{"formula": "strontium cobalt manganese oxide (Sr₉Co₂Mn₅O₂₁)", "sg": "C2/c, #15", "xc": "r2SCAN+U", "incompressibility [GPa]": 113}
{"formula": "Sc4Ru3Rh", "sg": "I4/mmm", "xc": "r2SCAN", "incompressibility [GPa]": 152}